Formula	Symmetry	System	Theory	Result	experiment
orthorhombic Ba₂Cu₃S₅	Cmmm	biaxially strained by +3% in the (001) plane	GGA-PBEsol	lowest ω_opt(Γ) (< 0 if imaginary) 37.34 cm⁻¹	-
L10 VPt	-	biaxially strained by +4.5% in the (100) plane	vdW-DF2	lowest ω_opt(Γ) (< 0 if imaginary) 101.8 cm⁻¹	-
BaHgAsH	P4/nmm	-	GGA-PBEsol	lowest ω_opt(Γ) (< 0 if imaginary) 41.44 cm⁻¹	-
tetragonal TiPd₅Sb	P4/mmm	-	PET-OMat-S (machine-learned potential)	lowest ω_opt(Γ) (< 0 if imaginary) 99.84 cm⁻¹	-
rock-salt strontium monoxide	Fm3̄m	biaxially strained by -1.6% in the (001) plane	DFT-LDA	lowest ω_opt(Γ) (< 0 if imaginary) 184.4 cm⁻¹; orientationally averaged electronic relative permittivity ε_r,∞ 3.888; mean long-wavelength refractive index 1.972; extraordinary minus ordinary refractive index -0.006	unstrained SrO (Fm-3m): refractive index = 1.87 (at 589.3 nm, 293 K); unstrained SrO (rock salt, Fm-3m): electronic permittivity = 3.3
orthorhombic CaZn₂AlSi	Imm2	-	HSE	lowest ω_opt(Γ) (< 0 if imaginary) 108.9 cm⁻¹	-
KLiSnS2	C2/m	-	HSE	lowest ω_opt(Γ) (< 0 if imaginary) 35.06 cm⁻¹	-
tetragonal MnCuZn₆	P4/mmm	biaxially strained by -2% in the (001) plane	GGA-PBEsol	lowest ω_opt(Γ) (< 0 if imaginary) 108.4 cm⁻¹	-